According to r2SCAN meta-GGA, a Ga atom (bonded to 4 O; 3.61 Å from the defect) at an O vacancy (charge 0; the missing O was bonded to 2 In and 1 Zn; nearest metals In at 1.8 Å, Zn at 2.1 Å, In at 2.5 Å, Ga at 3.1 Å and Ga at 3.6 Å) in low-density non-crystalline InGaZnO$_{4}$ (mass density 5.24 g/cm³) (remark: such values missed their lab check; a learned potential made the glass) has a C_Q(⁷¹Ga) of 18.3 MHz and an EFG asymmetry parameter η of 0.79.